First-principles data

* K2SnO2 (P212121): r2SCAN+rVV10 volume 21.1 Å³/atom
* NbFeCo2 (P4/mmm): DFT (PBE) volume 12.2 Å³/atom
* BaAl2F8 (I-42m): DFT (r2SCAN) volume 13.9 Å³/atom
* osarsite (OsAsS) (P21/c): DFT (PBEsol) volume 16.1 Å³/atom